Computed values

| formula | system | functional | remark | result |
|---|---|---|---|---|
| the reaction RuCl(CO)3* → Ru(CO)3* + Cl* on Al/Ru-terminated RuAl(110) | - | harmonic transition-state theory on RPBE//rev-vdW-DF2 | - | log10 k<sub>fwd</sub> (s⁻¹) at 200 °C 13.0; log10 k<sub>fwd</sub> (s⁻¹) at 300 °C 13.1; log10 k<sub>fwd</sub> (s⁻¹) at 400 °C 13.1; log10 of the reverse rate constant in s⁻¹ at 300 °C, per site at unit coverages 12.9 |
| SiCl<sub>3</sub>* → SiCl<sub>2</sub>* + Cl* on the Ni-terminated (100) surface of δ-Ni<sub>2</sub>Si (b < a < c setting) with 5.7 SiCl/nm² preadsorbed | 1.05 nm² cell | harmonic transition-state theory on optB88-vdW//rev-vdW-DF2 | the same calculation in rev-vdW-DF2 missed its lab check on clean surfaces' barriers; the layer rearranges into a higher form than its reference, and a lower one may exist | log10 k<sub>fwd</sub> (s⁻¹) at 200 °C 11.7; log10 k<sub>fwd</sub> (s⁻¹) at 300 °C 11.9; log10 k<sub>fwd</sub> (s⁻¹) at 400 °C 12.0; log10 of the reverse rate constant in s⁻¹ at 300 °C, per site at unit coverages 5.9 |
| CHCCHCCHO(ads) → CHCCHCCH(ads) + O(ads) on the Rh(100) surface | - | harmonic transition-state theory on rev-vdW-DF2 | this method missed its lab check on barriers | log10 k<sub>fwd</sub> (s⁻¹) at 200 °C 1.8; log10 k<sub>fwd</sub> (s⁻¹) at 300 °C 3.8; log10 k<sub>fwd</sub> (s⁻¹) at 400 °C 5.2; log10 of the reverse rate constant in s⁻¹ at 300 °C, per site at unit coverages 4.6 |
| reaction H2* → 2 H* on Si-terminated MnP-type RhSi(011) (axes b < a < c) precovered with 15.2 H per nm² | 1.58 nm² cell | harmonic transition-state theory on optB88-vdW//rev-vdW-DF2 | the same calculation in rev-vdW-DF2 missed its lab check on clean surfaces' barriers | log10 k<sub>fwd</sub> (s⁻¹) at 200 °C 5.9; log10 k<sub>fwd</sub> (s⁻¹) at 300 °C 6.6; log10 k<sub>fwd</sub> (s⁻¹) at 400 °C 7.1; log10 of the reverse rate constant in s⁻¹ at 300 °C, per site at unit coverages 12.5 |
| dissociation of adsorbed TaCl<sub>5</sub> into adsorbed TaCl<sub>4</sub> and Cl on the I-covered, Al-terminated Al<sub>3</sub>Ta(110) surface (4.3 I nm⁻²) | 1.4 nm² cell | harmonic transition-state theory on RPBE//rev-vdW-DF2 | the reactant is unbound in this method, so this means little | log10 k<sub>fwd</sub> (s⁻¹) at 200 °C -0.2; log10 k<sub>fwd</sub> (s⁻¹) at 300 °C 2.1; log10 k<sub>fwd</sub> (s⁻¹) at 400 °C 3.7 |
| reaction Al(Me-amd)(C2H5)* → Al(Me-amd)* + C2H5* on Al-terminated NiAl(100) | Me-amd: N,N'-dimethylacetamidinate | harmonic transition-state theory on r²SCAN+rVV10//rev-vdW-DF2 | the same calculation in rev-vdW-DF2 missed its lab check on barriers; the barrier may be too low, as DFT didn't follow the whole path | log10 k<sub>fwd</sub> (s⁻¹) at 200 °C 0.7; log10 k<sub>fwd</sub> (s⁻¹) at 300 °C 2.6; log10 k<sub>fwd</sub> (s⁻¹) at 400 °C 4.0; log10 of the reverse rate constant in s⁻¹ at 300 °C, per site at unit coverages 2.7 |
| elementary step Ir(CH<sub>2</sub>CHCH<sub>2</sub>)<sub>2</sub>* + O* → Ir(CH<sub>2</sub>CHCH<sub>2</sub>)(CH<sub>2</sub>CHCH)* + OH* on Ir(111) | - | harmonic transition-state theory on r²SCAN+rVV10//rev-vdW-DF2 | the same calculation in rev-vdW-DF2 missed its lab check on barriers | 200 °C forward rate constant per site at unit coverages, log10(k/s⁻¹) 1.1; 300 °C forward rate constant per site at unit coverages, log10(k/s⁻¹) 3.2; 400 °C forward rate constant per site at unit coverages, log10(k/s⁻¹) 4.6; log10 of the reverse rate constant in s⁻¹ at 300 °C, per site at unit coverages 1.5 |
| the reaction CH4* → CH3* + H* on Si-terminated tetragonal MoSi2(112) precovered with 6.5 CH3 per nm² | 1.24 nm² cell | harmonic transition-state theory on optB88-vdW//rev-vdW-DF2 | the same calculation in rev-vdW-DF2 missed its lab check on clean surfaces' barriers; the surface itself rearranges; the layer has a lower arrangement that the search missed; may include a further rebuilding of the surface | log10 k<sub>fwd</sub> (s⁻¹) at 200 °C -10.6; log10 k<sub>fwd</sub> (s⁻¹) at 300 °C -6.9; log10 k<sub>fwd</sub> (s⁻¹) at 400 °C -4.3 |